Compound	Symmetry	Method	Hole conductivity effective mass (directional harmonic mean) [m_e]	Shear modulus (VRH average) [GPa]	Young's modulus (Voigt–Reuss–Hill average) [GPa]	Elastic stiffness constant C11 [GPa]	Elastic stiffness constant C12 [GPa]	Elastic stiffness constant C44 [GPa]
rock-salt MgSe	Fm-3m	DFT-LDA	0.341	47.42	115.9	136.3	36.13	45.74